{"compound": "a-SiO2 with a low mass density", "system": "one Ne atom, at the transition state in the bottleneck of one simulation cell, within a ring of 8 Si and 8 O, centered 2.29 Å from the nearest atom of the unperturbed glass, shortest contact Ne···O 2.51 Å", "method": "r2SCAN+rVV10", "remark": "the glass is a bond-switching model", "highest harmonic frequency from the guest-only partial Hessian [1/cm]": 230, "2nd largest harmonic wavenumber of the guest species with the host immobilized [1/cm]": 90}
{"compound": "adsorbed Co(CO)2 on Si-terminated CoSi2(111)", "method": "rev-vdW-DF2", "shortest Co-Si distance (adsorbate Co, surface Si) [angstrom]": 2.36, "shortest Co_ads–Co_surf distance [angstrom]": 2.46, "shortest C-Co distance (adsorbate C, surface Co) [angstrom]": 1.91, "maximum Co-C bond length within the adsorbate [angstrom]": 1.93, "maximum C-O bond length within the adsorbate [angstrom]": 1.18}
{"compound": "hydrogen transfer to the surface (Si3H8* → SiH3SiHSiH3* + H*) on tetragonal MoSi2(112) with Si termination and an initial Si adatom density of 16.9 nm⁻²", "system": "slab area 1.24 × 10⁻¹⁴ cm² per cell", "method": "RPBE//rev-vdW-DF2", "remark": "the surface itself rearranges; the layer rearranges into a lower form than its reference; the layer has a lower arrangement that the search missed; counts from the reactant's rearranged layer; the reactant is unbound in this method, so this means little", "Ea from the adsorbed reactant [eV]": 0.55}
{"compound": "O-deficient orthorhombic Pca2_1 Hf0.5Zr0.5O2 with uncompensated vacancies on 1.56% of the O sites", "system": "(111) thin film under -2% epitaxial strain, equal biaxial, one Hf16Zr16O63 SQS supercell, single-domain, Cartesian 1 along the longest lattice vector of the polar cell, 3 along +P with fluorite as the zero of polarization", "method": "r2SCAN+rVV10", "remark": "not checked against measurements", "elastic stiffness coefficient c44 (Voigt notation) [GPa]": 96, "elastic stiffness coefficient c55 (Voigt notation) [GPa]": 103, "elastic stiffness coefficient c66 (Voigt notation) [GPa]": 143}
{"compound": "Mo(C2H4)F4 on Mo(110)", "method": "rev-vdW-DF2", "remark": "some starts fell apart, so it may be short-lived", "C–C bond length in the adsorbate [angstrom]": 1.50, "maximum Mo-F bond length within the adsorbate [angstrom]": 2.09}
{"compound": "non-crystalline In–Ga–Zn oxide with [In]:[Ga]:[Zn] = 3:1:2", "system": "O vacancy (charge +1; the missing O was bonded to 3 In; nearest metals In at 2.0 Å, In at 2.0 Å, In at 2.2 Å, Ga at 3.5 Å and Zn at 3.7 Å)", "method": "HSE06 hybrid DFT", "remark": "not checked against measurements; a learned potential made the glass", "energy with respect to the mean of the two adjacent charge states (positive means this state is never stable) [eV]": 0.73}
{"compound": "diamond (100) surface, initially bare with (2×1) symmetric dimers, with 2.0 × 10¹⁴ H atoms/cm² adsorbed", "system": "reaction H(g) → H(surface), periodic surface cell, 1.01 nm² in area", "method": "rev-vdW-DF2//r2SCAN+rVV10", "remark": "r2SCAN+rVV10 missed its lab check on metals; r2SCAN+rVV10's magnetism here may be an artefact", "mean differential reaction energy over the range from zero to this coverage [eV]": -4.39}
{"compound": "F-terminated Si(111) (one F per surface Si atom)", "system": "etch step (*Si)3SiF + HCl(g) → (*Si)2SiClF + *SiH (HCl breaking the Si-Si back bond), simulation box with 1.15 nm² in-plane area", "method": "transition-state theory on HSE06-D3(BJ)//r2SCAN+rVV10", "remark": "r2SCAN+rVV10 missed its lab check on barriers", "log10 of the reaction rate per free site in s⁻¹ from the gas phase at 1 Torr and 25 °C": -26.9, "log10 of the reaction rate per free site in s⁻¹ from the gas phase at 1 Torr and 250 °C": -14.0, "log10 of the reaction rate per free site in s⁻¹ from the gas phase at 1 Torr and 600 °C": -7.0, "base-10 logarithm of the first-order rate constant in s⁻¹ for reaction of the adsorbed reactant at 25 °C": -20.0}
{"compound": "cleavage of the Al(NCO)–NCO bond in gas-phase Al(NCO)2", "method": "B2GP-PLYP-D3(BJ)//ωB97X-D3(BJ)", "remark": "not checked against measurements", "energy required to break the bond at T = 0 K [eV]": 3.37}
{"compound": "W(110) (clean surface)", "system": "reaction Hf(MeCp)2Me(OMe) → Hf(MeCp)2(OMe)* + Me* (Hf(MeCp)2Me(OMe) = methoxo(methyl)bis(methylcyclopentadienyl)hafnium) at a full inhibitor layer of butylphosphonic acid (bound by BuPO3H2 → PC4H10O3* + ½ H2; 5.4 per nm²), 1.48 nm² slab cell, gas phase at 10 Pa", "method": "transition-state theory on rev-vdW-DF2//r2SCAN+rVV10", "remark": "not checked against measurements; a surface atom is drawn up, over an unknown barrier; from a constrained structure, not a true saddle; its electronic state is in doubt; the final products' energy is unknown; the inhibitors move aside, over an unknown barrier; with estimated vibrations", "log10(r_net / s⁻¹) per site at 150 °C, competing reactions neglected": -141.7, "log10(r_net / s⁻¹) per site at 250 °C, competing reactions neglected": -115.6, "log10(r_net / s⁻¹) per site at 350 °C, competing reactions neglected": -97.8}
{"compound": "non-crystalline In–Ga–Zn oxide with [In]:[Ga]:[Zn] = 1:3:6", "system": "Zn atom (bonded to 5 O at 2.00 to 2.21 Å), sample 1, generated by quenching, no defect introduced", "method": "r2SCAN meta-GGA", "remark": "such values missed their lab check; a learned potential made the glass; the sign means little, as η is near 1", "⁶⁷Zn quadrupole coupling C_Q (eQV_zz/h) [MHz]": -19.0, "electric field gradient asymmetry parameter": 0.94}
{"compound": "Sc/Nb co-substituted Pca2₁ ZrO2 (Sc on 12.5% of cation sites, Nb on 12.5% of cation sites)", "system": "zero stress, single Zr24Sc4Nb4O64 SQS, homogeneous polarization switching via Pbcm, O ions crossing the cation planes", "method": "r2SCAN meta-GGA", "remark": "the same calculation in r2SCAN+rVV10 missed its lab check; real films switch at far lower fields", "homogeneous-switching coercive field from the path's steepest slope, forward [MV/cm]": 14.9, "backward-switching intrinsic Ec, from the steepest gradient of the energy–polarization path [MV/cm]": 14.3}